DFT results

crystal  case  theory  remark  net QTAIM charge of the adsorbate [e]
phenol adsorbed on bare Si(100), with buckled dimers (p(2×2))  0.85 intact molecules per nm²  r²SCAN+rVV10  some Bader basins are ill defined  -2.33